Si segregant at the Σ3 (111)[1$\bar{1}$0] STGB in bcc Mo, one solute atom per 0.69 nm² by r2SCAN (remark: not checked against measurements) => free-surface segregation energy from a substitutional site in bulk Mo (negative if bound) (solute at its most stable site on either fracture surface) -1.20 eV